Simulation summary

* C10H4N2S2 (P21/c, No. 14), +1% biaxial strain in the (010) plane: DD-r2SCANH computed lowest direct band-gap energy E_dir 3.773 eV
* Au2InAsSe4 (I-4, No. 82): HSE12s computed lowest direct band-gap energy E_dir 1.283 eV
* CuAg5As2S8 (C2, No. 5), at 2 GPa: r2SCANh computed lowest direct band-gap energy E_dir 1.474 eV
* BaCaTi2O6 (Cm), on the lattice of BaSrTi2O6: HSEsol computed lowest direct band-gap energy E_dir 3.861 eV
* beryllium cadmium mercury selenide (BeCdHgSe3) (P3m1, No. 156), -1% biaxial strain in the (0001) plane: HSE06 computed lowest direct band-gap energy E_dir 1.177 eV, reciprocal of the direction-averaged inverse hole effective mass 0.272 m_e, ΔE vs. the undeformed cell 1.509 meV/atom, mean in-plane stress σ_∥ (positive = tensile) -0.890 GPa
* Br (Cmce): MN15-L computed lowest direct band-gap energy E_dir 2.573 eV
* In2GaBNP3 (P1, No. 1), -2% biaxial strain in the (010) plane: HSE06 computed lowest direct band-gap energy E_dir 0.723 eV, ΔE vs. the undeformed cell 9.620 meV/atom, mean in-plane stress σ_∥ (positive = tensile) -4.405 GPa
* Ga2InPAs2 (Imm2, No. 44): evGW0@PBEsol computed lowest direct band-gap energy E_dir 1.292 eV
* ordered InTe0.5Se0.5 (P3m1, No. 156): HSE06+D3 computed lowest direct band-gap energy E_dir 0.929 eV
* C4H12Cl2PtS2 (P21/c, No. 14), at 0.5 GPa: HSE06+D3 computed lowest direct band-gap energy E_dir 4.086 eV
* CuAlS2 (copper aluminum disulfide) (P42/m, No. 84): HSE06 computed lowest direct band-gap energy E_dir 4.508 eV, reciprocal of the direction-averaged inverse hole effective mass 1.132 m_e [lab value: CuAlS2 (I-42d): band gap 3.45 eV, hole mass 1.1 m_e (single crystal, heavy holes, topmost valence band V1, from exciton translation mass 1.0-1.3, exciton reflectivity analysis)]
* chalcopyrite copper gallium telluride (I-42d, No. 122): GW (G0W0 from PBE) computed lowest direct band-gap energy E_dir 0.966 eV [lab value: band gap 1.18 eV (chalcopyrite)]
* cesium palladium mercury chloride (Cs2PdHg2Cl8) (C2/m, No. 12): r2SCAN+rVV10 computed lowest direct band-gap energy E_dir 2.094 eV
* C4H20B4Cl2N2O6 (P-1, No. 2): HSE06+D3 computed lowest direct band-gap energy E_dir 5.454 eV
* BaYCuS2Te (Cmcm), on the lattice of BaLaCuS2Te: SCAN0 computed lowest direct band-gap energy E_dir 2.363 eV
* AgC4N3 (Ima2), at 6 GPa: HSE06+D3(BJ) computed lowest direct band-gap energy E_dir 4.191 eV